Computed values

Compound	Space group	System	Functional	Remark	Result	experiment
Sn6H14O5	C2	at 3 GPa	optB88-vdW	-	hole conductivity effective mass (directional harmonic mean) 1.191 m₀	-
ZnO	P3m1	-2.4% uniaxial strain along [11-20]	DFT (PBEsol)	-	hole conductivity effective mass (directional harmonic mean) 0.365 m₀; median of the optical transition energies 5.730 eV; strain energy 2.589 meV per atom; uniaxial stress σ (positive in tension) -2.786 GPa	unstrained ZnO (wurtzite, P63mc): hole mass 0.59 m_e
V4Co5Sb5	I-4	+2% biaxial strain in the (100) plane, other dimensions held	DFT (PBEsol)	doubtful	hole conductivity effective mass (directional harmonic mean) 1.661 m₀	-
KVSe2	P63/mmc	-	DFT-LDA	-	hole conductivity effective mass (directional harmonic mean) 0.859 m₀; shear modulus (VRH average) 44.39 GPa; Young's modulus (Voigt–Reuss–Hill average) 109.3 GPa; stiffness matrix element C11 121.8 GPa; stiffness matrix element C12 42.92 GPa	-
C6H22Br4N2Sn	P-1	at 4 GPa	rVV10	-	hole conductivity effective mass (directional harmonic mean) 1.901 m₀	-
Cs2VF2I4	I4/mmm	-	DFT (PBEsol)	doubtful	hole conductivity effective mass (directional harmonic mean) 4.517 m₀	-
BeZn2Se2Te	P3m1	-	r2SCAN meta-GGA	-	hole conductivity effective mass (directional harmonic mean) 0.335 m₀	-
PbCrF4	C2/m	-	r2SCAN meta-GGA	-	hole conductivity effective mass (directional harmonic mean) 4.162 m₀; shear modulus (VRH average) 21.79 GPa; Young's modulus (Voigt–Reuss–Hill average) 57.21 GPa; max. atomic spin moment ms 3.729 Bohr magnetons; Poisson's ratio (Hill) 0.313; polycrystalline longitudinal sound velocity 3.661 km s⁻¹	-
ScAl6GaP8	P3m1	-	mTASK	-	hole conductivity effective mass (directional harmonic mean) 0.458 m₀	-
Hf2ZrSnS8	P1	P1 order	N12	-	hole conductivity effective mass (directional harmonic mean) 0.855 m₀	-
calcite-type InBO3	R-3c	-	DFT-LDA	-	hole conductivity effective mass (directional harmonic mean) 1.522 m₀	-
FeS6F2	P-1	spins ferromagnetic	DFT-LDA	doubtful: the gap is so narrow that the bands may be inverted	hole conductivity effective mass (directional harmonic mean) 3.204 m₀	-
Lu3CuO6	P-1	-1.5% uniaxial strain along [010]	r2SCAN meta-GGA	doubtful	hole conductivity effective mass (directional harmonic mean) 1.273 m₀	-
LuClAt2	R3m	-	rev-vdW-DF2	-	hole conductivity effective mass (directional harmonic mean) 0.415 m₀	-
ordered MoSe0.25Te1.75	P3m1	-3.6% biaxial strain in the (0001) plane, other dimensions held	r2SCAN+rVV10	doubtful: two programs disagree under rev-vdW-DF2	hole conductivity effective mass (directional harmonic mean) 0.957 m₀	-
Na2SiMoN4	I-4	-	DFT-LDA	doubtful	hole conductivity effective mass (directional harmonic mean) 1.573 m₀	-
Y3In2N5	Immm	-	DFT-LDA	doubtful	hole conductivity effective mass (directional harmonic mean) 0.420 m₀	-
SnSi4O9	C2	at 6 GPa	MGGAC	doubtful	hole conductivity effective mass (directional harmonic mean) 2.351 m₀	-
Lu2SSe2	Immm	-2% uniaxial strain along [001]	DFT (PBEsol)	-	hole conductivity effective mass (directional harmonic mean) 0.327 m₀; strain energy 2.005 meV per atom; uniaxial stress σ (positive in tension) -1.207 GPa	-
Na2ZnBr4	Cmmm	+2% biaxial strain in the (001) plane	HSE06 hybrid DFT	doubtful	hole conductivity effective mass (directional harmonic mean) 1.160 m₀	-
delafossite CuInO2	R-3m	-	r2SCAN+D3(BJ)+SOC	doubtful	hole conductivity effective mass (directional harmonic mean) 3.366 m₀	-
C13H10N4O5	C2	+3% biaxial strain in the (010) plane	HISS	doubtful	hole conductivity effective mass (directional harmonic mean) 5.984 m₀	-
C10H10Cl4N2Pt	C2/m	-	r2SCAN+D3(BJ)	doubtful	hole conductivity effective mass (directional harmonic mean) 5.110 m₀	-
SiCl4	I-43m	at 1 GPa	DFT-LDA	-	hole conductivity effective mass (directional harmonic mean) 1.409 m₀	-
Cs2Ag2HfSe4	C222	-	SCAN	-	hole conductivity effective mass (directional harmonic mean) 0.784 m₀	-
WMoS2Te2	R3m	-	TASK	-	hole conductivity effective mass (directional harmonic mean) 0.659 m₀	-
C9H6FNO3Se	P-1	-	PBEsol+D3	-	hole conductivity effective mass (directional harmonic mean) 2.501 m₀	-
ordered AlP0.875As0.125	Fmm2	-	r2SCAN meta-GGA	-	hole conductivity effective mass (directional harmonic mean) 0.354 m₀	-
HfZrPt2AlBi	I-4	+2% uniaxial strain along [001]	DFT (PBEsol)	-	hole conductivity effective mass (directional harmonic mean) 0.574 m₀; strain energy 3.540 meV per atom; uniaxial stress σ (positive in tension) 2.716 GPa	-
C4H5N3Se	P-1	on the lattice of C4H5N3S	HSE06+D3(BJ)	doubtful	hole conductivity effective mass (directional harmonic mean) 2.846 m₀	-
V2O5	C2/c	on the lattice of Ta2O5	GLLB-SC	-	hole conductivity effective mass (directional harmonic mean) 2.115 m₀	-
CuLi2IrH6	P-3m1	-	DFT-LDA	-	hole conductivity effective mass (directional harmonic mean) 0.612 m₀; shear modulus (VRH average) 17.17 GPa; Young's modulus (Voigt–Reuss–Hill average) 45.59 GPa; stiffness matrix element C11 77.11 GPa; stiffness matrix element C12 14.77 GPa	-